Simulation summary

Calculations on a neutral Cu interstitial in rhombohedral LaOF (space group R-3m) (24-atom cell, from the pure elements) with DFT (PBEsol) yield a defect formation energy of 4.24 eV.

Calculations on the neutral Si vacancy (V_Si) (site 2 of 2) in SnSi2Ge3 (space group P3m1, No. 156) (24-atom cell, from the pure elements) with DFT (PBE) yield a defect formation energy of 2.05 eV.